Calculated properties

With HSE06, we obtain for the (O_N–V_B) defect complex in h-BN (at the measured lattice, charge -1, spin 1/2, about C2v symmetry, nucleus: B with 3 N at 1.43 to 1.45 Å, 3.77 Å from the atom with the most spin, mean of 2 alike) a ¹¹B quadrupolar coupling constant CQ of 3.70 MHz, an asymmetry parameter of the electric-field-gradient (EFG) tensor of 0.10, a spin-up minus spin-down electron count in the atom's Voronoi cell of 0.002 electrons and a local p-channel spin population (PAW-sphere projection) of 0.001 electrons.
Calculations on the (B_Ga–Zn_Ga) defect complex in GaN (charge 0, spin 1/2, about C1 symmetry, nucleus: B with 3 N at 1.49 to 1.55 Å, part of the defect, 2.78 Å from the atom with the most spin) with HSE06 yield a ¹¹B quadrupolar coupling constant CQ of 3.62 MHz, an asymmetry parameter of the electric-field-gradient (EFG) tensor of 0.19, a spin-up minus spin-down electron count in the atom's Voronoi cell of -0.001 electrons and a local p-channel spin population (PAW-sphere projection) of -0.005 electrons.
Calculations on the (B_C–P_Si) defect complex in 4H-SiC (4H polytype, charge +1, spin 1/2, on the quasi-cubic site of C and the quasi-cubic site of Si, about C1 symmetry, nucleus: B with 1 P at 1.87 Å and 3 Si at 1.95 to 2.02 Å, part of the defect and with the most spin) with HSE06 yield a ¹¹B quadrupolar coupling constant CQ of 1.54 MHz, an asymmetry parameter of the electric-field-gradient (EFG) tensor of 0.77, a spin-up minus spin-down electron count in the atom's Voronoi cell of 0.309 electrons, a site-projected net spin of s character (PAW sphere) of 0.010 electrons and a local p-channel spin population (PAW-sphere projection) of 0.178 electrons.